Calculated properties

Within r²SCAN, Fe6Co3SiGe2 (C2/m) is found to have a Ge–neighbour distance averaged over the 12 closest atoms of 2.573 Å and a Si–neighbour distance averaged over the 12 closest atoms of 2.551 Å. Within GGA-PBEsol, Ag8SnGe3 (P1) is found to have a Ge–neighbour distance averaged over the 12 closest atoms of 2.918 Å.